Computed values

formula & symmetry & case & theory & remark & result \\
\hline
amorphous indium-gallium oxide (1:2 In:Ga) & - & hydroxyl's O at interstitial H (charge -1; with two electrons trapped on metals) & HSE06 ΔSCF on r2SCAN geometries & a learned potential made the glass; without the cell's charged background, about 0.2 eV higher per unit of positive charge; some sites may ionize in a larger cell; some sites aren't minima in HSE06; most sites include a lasting rearrangement of the glass; most sites are probably less stable than at charge +1 & O 1s XPS binding-energy shift from the element's mean in the defect-free film (33-site average) 0.87 eV; lowest of 33 site-resolved oxygen 1s binding-energy shifts, with the oxygen mean in the defect-free film taken as zero 0.19 eV; O 1s core-level shift (CLS) from the mean O 1s BE of the defect-free film, maximum across 33 sites 2.16 eV; O 1s XPS binding-energy shift from the element's average in the defect-free film (mean over the 6 sites 2-fold coordinated by Ga) 1.00 eV; O 1s XPS binding-energy shift from the element's average in the defect-free film (mean over the 4 sites 2-fold coordinated by In) 0.32 eV; O 1s core-level binding energy shift relative to the O average in the defect-free film, averaged over the 4 sites bonded to 2 In and 1 Ga 0.98 eV \\
ZrSiO$_{4}$ & I4$_{1}$/amd & P–vacancy complex ($\mathrm{P_{Si}}$–$\mathrm{V_{Si}}$), charge -3, atom: O with 2 Zr at 1.91 to 1.99 Å, 1.8 Å from the defect & r2SCAN ΔSCF & such values missed their lab check & O 1s XPS chemical shift relative to the defect-free host -2.99 eV; initial-state contribution to the O 1s core-level shift relative to the perfect crystal -2.34 eV; screening contribution to the O 1s binding-energy shift with respect to the pristine crystal -0.65 eV \\
amorphous InGaZn$_{4}$O$_{7}$ with an amorphous HfO$_{2}$ overlayer & - & O atom (bonded to 3 Zn at 1.97 to 2.06 Å and 1 In at 2.07 Å; 4.4 Å from the defect's centre; 2.8 Å into the amorphous InGaZn4O7 from the interface) at an O vacancy (charge +2; 0.6 Å into the amorphous InGaZn4O7 from the interface) in a stack & r2SCAN ΔSCF on HSE06 geometries & atoms' shifts narrowly missed their lab check; one small model of the interface; includes a wider rearrangement of the stack & O 1s core-level shift (CLS) referenced to the same atom in the defect-free cell 0.80 eV \\
amorphous In$_{2}$O$_{3}$ with an amorphous HfO$_{2}$ overlayer & - & O atom (bonded to 1 Al at 1.82 Å and 2 In at 2.09 to 2.28 Å; bonded to the added Al; 3.2 Å into the amorphous In2O3 from the interface) at Al on In's site with added H (charge +3; 4.1 Å into the amorphous In2O3 from the interface) in a stack & HSE06 ΔSCF & atoms' shifts narrowly missed their lab check; one small model of the interface; includes a wider rearrangement of the stack & core-level shift (CLS) of O 1s from its mean binding energy inside the pristine (defect-free) amorphous In$_{2}$O$_{3}$ 0.26 eV \\
amorphous In-Ga-Zn oxide (In:Ga:Zn = 1:1:2) & - & hydroxyl's O at interstitial H (charge +1) & HSE06 ΔSCF on r2SCAN geometries & a learned potential made the glass; without the cell's charged background, about 0.2 eV higher per unit of positive charge; some sites include a lasting rearrangement of the glass & O 1s XPS binding-energy shift from the element's mean in the defect-free film (34-site average) 1.57 eV; lowest of 34 site-resolved oxygen 1s binding-energy shifts, with the oxygen mean in the defect-free film taken as zero 0.77 eV; O 1s core-level shift (CLS) from the mean O 1s BE of the defect-free film, maximum across 34 sites 2.42 eV; O 1s core-level binding energy shift relative to the O average in the defect-free film, averaged over the 7 sites bonded to 2 In and 1 Zn 1.51 eV; O 1s core-level binding energy shift relative to the O average in the defect-free film, averaged over the 3 sites bonded to 1 In and 1 Ga 1.50 eV \\
simulation model 2 of a non-crystalline SiO$_{2}$ layer over non-crystalline InGaZnO$_{4}$ & - & O atom (bonded to 1 H at 0.99 Å, 1 Zn at 1.98 Å and 1 In at 2.01 Å; bonded to the added H; 0.9 Å into the amorphous InGaZnO4 from the interface) at a Ga vacancy with added H (charge 0; 1.3 Å into the amorphous InGaZnO4 from the interface) in a stack & PBEsol ΔSCF on HSE06 geometries & atoms' shifts narrowly missed their lab check; one small model of the interface; includes a wider rearrangement of the stack; atoms move off their sites & O 1s core-level shift (CLS) referenced to the same atom in the defect-free cell 0.54 eV; O 1s binding-energy shift excluding final-state screening, vs. the same atom with no defect 0.07 eV; core-hole screening contribution to the O 1s shift with respect to the same atom in the absence of the defect 0.47 eV \\
HfZrO$_{4}$ & Pc & F–La complex ($\mathrm{F_{O}}$–$\mathrm{La_{Zr}}$), polar orthorhombic phase, Hf and Zr in alternate (001) planes, charge 0, on the O site with 2 Zr at 2.04 to 2.16 Å and 1 Hf at 2.13 Å, atom: O with 2 Hf at 2.11 to 2.23 Å, 1 Zr at 2.17 Å and 1 La at 2.39 Å, 2.4 Å from the defect & HSE06 ΔSCF on r2SCAN geometries & such values missed their lab check & O 1s binding energy shift with respect to the corresponding site in the pristine bulk -0.32 eV; O 1s XPS chemical shift vs. the mean of all oxygen sites in the defect-free crystal -0.09 eV \\
A-La$_{2}$O$_{3}$ & - & Si–vacancy complex ($\mathrm{Si_{La}}$–$\mathrm{V_{O}}$), charge +3, on the O site with 6 La at 2.73 Å and the O site with 4 La at 2.37 to 2.45 Å, atom: O with 1 Si at 1.66 Å and 3 La at 2.57 to 3.16 Å, 1.7 Å from the defect & HSE06 ΔSCF on r2SCAN geometries & such values missed their lab check & O 1s binding energy shift with respect to the corresponding site in the pristine bulk 1.40 eV; O 1s XPS chemical shift vs. the mean of all oxygen sites in the defect-free crystal 1.53 eV \\
amorphous indium-gallium oxide (2:1 In:Ga) & - & O atom (neighbours In at 2.19 Å (which has 6 O), In at 2.20 Å (5 O), In at 2.25 Å (6 O), In at 2.30 Å (6 O); 2.02 Å from the defect) at an O vacancy (charge +2; the missing O was bonded to 2 In and 2 Ga; nearest metals Ga at 2.3 Å, Ga at 2.3 Å, In at 2.4 Å, In at 2.4 Å and In at 3.6 Å) & LAK ΔSCF on r2SCAN geometries & not checked against measurements; a learned potential made the glass; without the cell's charged background, about 0.2 eV higher per unit of positive charge & XPS chemical shift ΔE$_{b}$ of the O 1s level relative to its mean in the defect-free film -0.01 eV \\
amorphous indium-zinc oxide (1:2 In:Zn) & - & O atom (neighbours Zn at 2.03 Å (which has 4 O), In at 2.09 Å (4 O), In at 2.11 Å (5 O); 2.53 Å from the defect) at an O vacancy holding one H (charge +1; as H on metal; the missing O was bonded to 2 In and 1 Zn; nearest metals Zn at 1.8 Å, In at 2.0 Å, In at 2.3 Å, In at 3.2 Å and Zn at 3.5 Å) & LAK ΔSCF on r2SCAN geometries & not checked against measurements; a learned potential made the glass; without the cell's charged background, about 0.2 eV higher per unit of positive charge & XPS chemical shift ΔE$_{b}$ of the O 1s level relative to its mean in the defect-free film 0.38 eV \\
amorphous In$_{2}$O$_{3}$ & - & O atom (neighbours In at 2.08 Å (which has 5 O), In at 2.16 Å (5 O), In at 2.23 Å (5 O), In at 2.24 Å (4 O); 2.61 Å from the defect) at an O vacancy (charge 0; the missing O was bonded to 4 In; nearest metals In at 1.7 Å, In at 2.0 Å, In at 2.3 Å, In at 2.7 Å and In at 3.4 Å) & r2SCAN ΔSCF & not checked against measurements; a learned potential made the glass & XPS chemical shift ΔE$_{b}$ of the O 1s level relative to its mean in the defect-free film 0.54 eV \\
uncovered (111) face of aluminum & - & O atom (bonded to 3 Al of the surface) of the adsorbed product of the step OMe* → O* + CH3* (earlier: OMe is adsorbed alone), coverage = 0.91/nm2 & RPBE ΔSCF on r2SCAN+rVV10 geometries & not checked against measurements; the product may have lower forms & core-level O 1s binding-energy shift (relative to O bonded to H and C in gaseous MeOH, after adding the adsorbate-free surface's work function) -4.25 eV \\
amorphous In-Ga-Zn oxide (In:Ga:Zn = 5:1:6) & - & O atom (neighbours Zn at 1.92 Å (which has 4 O), Zn at 1.96 Å (4 O), Zn at 2.08 Å (3 O), In at 2.16 Å (6 O); 2.92 Å from the defect) at an O vacancy holding one H (charge -1; as H on metal; the missing O was bonded to 1 In, 1 Ga and 2 Zn; nearest metals Ga at 1.5 Å, Zn at 1.9 Å, In at 2.0 Å, Zn at 2.7 Å and Zn at 2.8 Å) & r2SCAN ΔSCF & not checked against measurements; a learned potential made the glass; it may ionize in a larger cell; metals trap two of the electrons, and in HSE06 such forms are almost never as stable as charge +1; without the cell's charged background, about 0.2 eV higher per unit of positive charge & XPS chemical shift ΔE$_{b}$ of the O 1s level relative to its mean in the defect-free film 0.37 eV \\
amorphous 2:1:2 indium-gallium-zinc oxide & - & O atom (neighbours Zn at 1.92 Å (which has 4 O), Zn at 2.00 Å (4 O), In at 2.05 Å (6 O)), defect-free, melt-quenched sample 7 & HSE06 ΔSCF on r2SCAN geometries & not checked against measurements; a learned potential made the glass & XPS chemical shift ΔE$_{b}$ of the O 1s level relative to its mean in the defect-free film -0.68 eV \\
amorphous gallium-zinc oxide (5:1 Ga:Zn) & - & O atom (neighbours Ga at 1.84 Å (which has 4 O), Ga at 1.84 Å (4 O), Zn at 2.06 Å (4 O); 2.35 Å from the defect) at an O vacancy (charge +2; the missing O was bonded to 3 Ga and 1 Zn; nearest metals Zn at 2.3 Å, Ga at 2.4 Å, Ga at 2.5 Å, Ga at 2.6 Å and Ga at 3.2 Å) & LAK ΔSCF on r2SCAN geometries & not checked against measurements; a learned potential made the glass; includes a lasting rearrangement of the glass; without the cell's charged background, about 0.2 eV higher per unit of positive charge & XPS chemical shift ΔE$_{b}$ of the O 1s level relative to its mean in the defect-free film 0.26 eV \\
W(110)/m-HfO$_{2}$(010)/W(110) (+5.6 O/nm²) & - & O atom (bonded to 2 W at 2.04 to 2.11 Å and 1 Hf at 2.05 Å; 3.6 Å from the defect's centre; 1.6 Å into the monoclinic HfO2(010) from the electrode's outer plane) at H on O's site (1.8 Å into the monoclinic HfO2(010) from the electrode's outer plane) in a stack & PBEsol ΔSCF on r2SCAN geometries & atoms' shifts narrowly missed their lab check; one small model of the interface; includes a wider rearrangement of the stack; the shift's zero is unsure by a few tenths of an eV & O 1s binding energy shift referenced to the average in defect-free monoclinic HfO$_{2}$(010) at 3–5.5 Å from the metal -0.60 eV; O 1s ΔBE, initial-state part (ref. mean line 3–5.5 Å from the metal in defect-free m-HfO$_{2}$(010)) 0.24 eV; screening part of the O 1s XPS chemical shift, measured from the mean line position 3–5.5 Å away from the metal in (010)-oriented monoclinic HfO$_{2}$ with the defect absent -0.84 eV \\
amorphous 1:3:2 indium-gallium-zinc oxide & - & O atom (neighbours Ga at 1.87 Å (which has 4 O), Ga at 1.88 Å (4 O), In at 2.16 Å (5 O); 2.72 Å from the defect) at an O vacancy (charge +2; the missing O was bonded to 2 In and 1 Ga; nearest metals In at 2.2 Å, Ga at 2.8 Å, In at 3.0 Å, Zn at 3.2 Å and Ga at 3.3 Å) & r2SCAN ΔSCF & not checked against measurements; a learned potential made the glass; without the cell's charged background, about 0.2 eV higher per unit of positive charge & XPS chemical shift ΔE$_{b}$ of the O 1s level relative to its mean in the defect-free film 0.72 eV \\
amorphous In-Ga-Zn oxide (In:Ga:Zn = 1:3:6) & - & O atom (neighbours Ga at 1.84 Å (which has 4 O), Zn at 1.93 Å (4 O), In at 2.21 Å (6 O); 3.0 Å from the defect) at an O vacancy (charge +2; the missing O was bonded to 1 Ga and 3 Zn; nearest metals Zn at 2.0 Å, Zn at 2.0 Å, Ga at 2.2 Å, Zn at 2.8 Å and Ga at 3.0 Å) & r2SCAN ΔSCF & not checked against measurements; a learned potential made the glass; includes a lasting rearrangement of the glass; without the cell's charged background, about 0.2 eV higher per unit of positive charge & XPS chemical shift ΔE$_{b}$ of the O 1s level relative to its mean in the defect-free film -0.44 eV \\
amorphous Ga-Zn oxide (Ga:Zn = 1:1) & - & O atom (neighbours Ga at 1.84 Å (which has 4 O), Zn at 1.99 Å (5 O), Zn at 2.05 Å (4 O), Zn at 2.11 Å (4 O)), defect-free, quenched sample 7 & LAK ΔSCF on r2SCAN geometries & not checked against measurements; a learned potential made the glass & XPS chemical shift ΔE$_{b}$ of the O 1s level relative to its mean in the defect-free film -0.19 eV \\
amorphous 1:4:1 indium-gallium-zinc oxide & - & O atom (neighbours Ga at 1.86 Å (which has 4 O), In at 2.05 Å (5 O), In at 2.16 Å (5 O)), defect-free, melt-quenched sample 7 & r2SCAN ΔSCF & not checked against measurements; a learned potential made the glass & XPS chemical shift ΔE$_{b}$ of the O 1s level relative to its mean in the defect-free film 0.03 eV \\
bare In$_{0.5}$Ga$_{0.5}$As (110) substrate & - & O atom (bonded to Ru) of intact adsorbed RuO4, coverage = 0.69/nm2 & HSE06 ΔSCF on r2SCAN+rVV10 geometries & not checked against measurements; the alloy is an ordered stand-in; a bond of the surface opens; less sure, as electrons probably drifted into a level that the hole pulls down & O 1s BE shift (reference: O attached to Ru in RuO$_{4}$ vapor) -3.34 eV \\
uncovered (111) face of copper & - & O atom (in OH; bonded to H, and to 3 Cu of the surface) of reacted HNO3 (split into NO2 (on Cu) and OH (on Cu)), coverage = 1.14/nm2 & r2SCAN ΔSCF on r2SCAN+rVV10 geometries & not checked against measurements; other products may be lower & O 1s BE shift (adsorbate-free surface WF added, ref. O bound to H and N in HNO$_{3}$ gas) -5.29 eV; initial-state part of the O 1s shift (relative to O bonded to H and N in gaseous HNO3, after adding the adsorbate-free surface's work function) -1.75 eV; final-state (screening) part of the O 1s shift (relative to O bonded to H and N in gaseous HNO3, after adding the adsorbate-free surface's work function) -3.54 eV \\
alpha-Al2O3 & R-3c & Hf on Al's site next to Y on Al's site, charge +1, atom: O with 2 Al at 1.87 to 1.88 Å, 1 Hf at 2.09 Å and 1 Y at 2.36 Å, 2.1 Å from the defect & HSE06 ΔSCF on r2SCAN geometries & such values missed their lab check & O 1s XPS chemical shift relative to the defect-free host 0.20 eV \\
pristine Si$_{0.5}$Ge$_{0.5}$(100) with buckled dimers in a p(2×2) arrangement & - & O atom (in CO; bonded to C) of reacted Mo(CO)6 (split into C5MoO5 (on Ge and Si) and CO (on Si)), coverage = 0.82/nm2 & HSE06 ΔSCF on r2SCAN+rVV10 geometries & not checked against measurements; one random arrangement of the alloy; other products may be lower; less sure, as electrons probably drifted into a level that the hole pulls down & ΔE$_{B}$(O 1s) vs. O bonded to C in gas-phase molybdenum hexacarbonyl -1.34 eV \\